Computed values

| Compound | Space group | Case | Theory | Remark | Result | observed |
|---|---|---|---|---|---|---|
| URuGa5 | P4/mmm | +1.2% shear strain between [110] and [001] | v2-sregTM | not the ground state; doubtful: the run may have ended in a false, metastable or unconverged electronic or spin state | electronic DOS in a window of about ±0.2 eV centered on the Fermi energy 0.595 states/eV per atom; near-E_F spin polarization 9.19 %; max. atomic spin moment m_s 1.825 μB | - |
| PdPt₂IrSi₄ | Pm | - | r²SCAN | - | electronic DOS in a window of about ±0.2 eV centered on the Fermi energy 0.218 states/eV per atom | - |
| MnMgSi | P4/nmm | - | MVS | - | electronic DOS in a window of about ±0.2 eV centered on the Fermi energy 0.544 states/eV per atom; near-E_F spin polarization 1.91 %; max. atomic spin moment m_s 2.880 μB | - |
| PdPtCo₂ | Pmmm | - | WC | - | electronic DOS in a window of about ±0.2 eV centered on the Fermi energy 1.144 states/eV per atom; average v_F 3.138 10⁵ m/s; near-E_F spin polarization -68.12 %; max. atomic spin moment m_s 1.871 μB | - |
| fcc Fe | - | -1.5% uniaxial strain along [110] | r²SCAN | - | electronic DOS in a window of about ±0.2 eV centered on the Fermi energy 0.805 states/eV per atom; average v_F 4.530 10⁵ m/s; near-E_F spin polarization -66.95 %; max. atomic spin moment m_s 2.835 μB; E(ε) − E(0) -18.56 meV/atom; σ_uniaxial (tensile > 0) 7.199 GPa | unstrained Fe (γ, Fm-3m): ordered moment = 0.7 μB (for Fe, neutron diffraction) |
| CuCo₄Ti | F4̄3m | - | DFT-LDA | - | electronic DOS in a window of about ±0.2 eV centered on the Fermi energy 1.449 states/eV per atom; near-E_F spin polarization -56.97 %; max. atomic spin moment m_s 0.997 μB | - |
| Al₄RuNi₂ | R3m | - | HSE | doubtful: the average over energy may be far from the value at the Fermi level itself, and can even change the other way | electronic DOS in a window of about ±0.2 eV centered on the Fermi energy 0.386 states/eV per atom | - |
| GaCu₂AgTe₄ | I4̄2m | - | r²SCAN | - | electronic DOS in a window of about ±0.2 eV centered on the Fermi energy 0.606 states/eV per atom | - |
| Hf₃Si₅Ge | C2 | - | HSE | - | electronic DOS in a window of about ±0.2 eV centered on the Fermi energy 0.290 states/eV per atom | - |
| Zn₂Au₄MnLi | P4/mmm | on the lattice of MnFeAu4Zn2 | GGA-PBEsol | - | electronic DOS in a window of about ±0.2 eV centered on the Fermi energy 0.370 states/eV per atom; near-E_F spin polarization -18.02 %; max. atomic spin moment m_s 3.774 μB | - |
| SnAl₄C₂Se | P6̄m2 | - | MN15-L | - | electronic DOS in a window of about ±0.2 eV centered on the Fermi energy 0.122 states/eV per atom | - |
| SiP | P6₃mc | - | rev-vdW-DF2 | - | electronic DOS in a window of about ±0.2 eV centered on the Fermi energy 0.284 states/eV per atom; average v_F 7.811 10⁵ m/s; energy relative to the Cmc21 phase 195.5 meV/atom | - |
| Zr4CrAlN2 | P-6m2 | - | AM05 | doubtful | electronic DOS in a window of about ±0.2 eV centered on the Fermi energy 1.241 states/eV per atom | - |
| AgPt | P4/mmm | - | DFT-LDA | - | electronic DOS in a window of about ±0.2 eV centered on the Fermi energy 0.684 states/eV per atom | - |
| BiInCuCo₃ | P3m1 | - | DFT-LDA | doubtful: the smearing may have much effect on the result | electronic DOS in a window of about ±0.2 eV centered on the Fermi energy 1.025 states/eV per atom; near-E_F spin polarization 3.94 %; max. atomic spin moment m_s 0.072 μB | - |
| ScInCS | P2/m | +0.5% uniaxial strain along [001] | OFR2 | - | electronic DOS in a window of about ±0.2 eV centered on the Fermi energy 0.145 states/eV per atom | - |
| ZnTi₂N | R3̄m | +1.6% uniaxial strain along [1-100] | OFR2 | - | electronic DOS in a window of about ±0.2 eV centered on the Fermi energy 0.632 states/eV per atom; average v_F 2.925 10⁵ m/s | - |
| RhAl2Cu2 | P4/m | -1% biaxial strain in the (001) plane | mBEEF | doubtful: it relaxed to a cell whose proportions differ from the given one's by over 8% | electronic DOS in a window of about ±0.2 eV centered on the Fermi energy 0.337 states/eV per atom; E(ε) − E(0) 4.661 meV/atom; avg. in-plane stress (+ = tension) -1.751 GPa | - |
| VMo7 | P4/mmm | - | SCAN | - | electronic DOS in a window of about ±0.2 eV centered on the Fermi energy 0.513 states/eV per atom | - |
| Ni₈N | Fm3̄m | - | LAK | - | electronic DOS in a window of about ±0.2 eV centered on the Fermi energy 0.982 states/eV per atom; near-E_F spin polarization -72.61 %; max. atomic spin moment m_s 0.850 μB | - |
| Ba2RuZnO6 | Fm-3m | - | GGA-PBEsol | not the ground state | electronic DOS in a window of about ±0.2 eV centered on the Fermi energy 0.518 states/eV per atom; near-E_F spin polarization 86.78 %; max. atomic spin moment m_s 1.024 μB | - |
| Al₄Cu₄NiCo | Cm | +1% uniaxial strain along [001] | AM05 | - | electronic DOS in a window of about ±0.2 eV centered on the Fermi energy 0.535 states/eV per atom | - |
| RuNi4Al5 | P4/mmm | +1.5% uniaxial strain along [001] | GGA-PBEsol | - | electronic DOS in a window of about ±0.2 eV centered on the Fermi energy 0.423 states/eV per atom; E(ε) − E(0) 1.286 meV/atom; σ_uniaxial (tensile > 0) 2.238 GPa | - |
| TmMg3 | Pm-3m | - | GGA-PBEsol | - | electronic DOS in a window of about ±0.2 eV centered on the Fermi energy 3.219 states/eV per atom; average v_F 1.340 10⁵ m/s; near-E_F spin polarization -76.66 %; max. atomic spin moment m_s 1.270 μB | - |
| B2 PtTi | Pm-3m | at 16 GPa | HSE03 | - | electronic DOS in a window of about ±0.2 eV centered on the Fermi energy 0.946 states/eV per atom; average v_F 5.280 10⁵ m/s | - |
| NpS2 | P4/nmm | - | r²SCAN | - | electronic DOS in a window of about ±0.2 eV centered on the Fermi energy 0.665 states/eV per atom; near-E_F spin polarization 72.03 %; max. atomic spin moment m_s 3.579 μB | - |
| CuRu₄Ta₃ | Pmmm | +2% uniaxial strain along [001] | GGA-PBEsol | - | electronic DOS in a window of about ±0.2 eV centered on the Fermi energy 0.362 states/eV per atom; E(ε) − E(0) 4.053 meV/atom; σ_uniaxial (tensile > 0) 4.588 GPa | - |
| NiCo₂TiSi₅ | P3m1 | - | GGA-PBEsol | - | electronic DOS in a window of about ±0.2 eV centered on the Fermi energy 0.429 states/eV per atom | - |
| Ti7Ru | I4/mmm | - | r2SCAN+SOC | - | electronic DOS in a window of about ±0.2 eV centered on the Fermi energy 1.563 states/eV per atom | - |
| MgPd3Cu2 | P-3m1 | +4.5% biaxial strain in the (10-10) plane | GGA-PBEsol | doubtful: the k-mesh, or the interpolation on it, may be too coarse | electronic DOS in a window of about ±0.2 eV centered on the Fermi energy 0.241 states/eV per atom | - |
| CuPd5 | R32 | - | GGA-PBEsol | - | electronic DOS in a window of about ±0.2 eV centered on the Fermi energy 1.873 states/eV per atom | - |
| La2NiCuGe2 | P-6m2 | -1% biaxial strain in the (0001) plane | BEEF-vdW | - | electronic DOS in a window of about ±0.2 eV centered on the Fermi energy 0.504 states/eV per atom | - |